Q: What does DFT-HSE06 give for the neutral gallium vacancy (site 2 of 3) in Ga4Zn3PtBa2 in P-4m2 (30 atoms/cell)?
A: The DOS within ~0.4 eV of E_F is 0.392 states/eV per atom.

Task: estimate the DFT-PBEsol result for a germanium atom occupying a gallium lattice site (site 4 of 5) in Al3Ga5N5P3 in P3m1 (1-in-15 replacement).
Answer: DOS within ~0.4 eV of E_F 0.120 states/eV per atom

Task: estimate the DFT-PBEsol result for Fe2CrV in F-43m.
Answer: DOS within ~0.4 eV of E_F 1.065 states/eV per atom, spin polarization P close to the Fermi level 23.76 % and largest local magnetic moment (spin contribution) 1.832 μB

Task: estimate the HSE12s result for Ni5CuSe8 in F-43m.
Answer: DOS within ~0.4 eV of E_F 0.465 states/eV per atom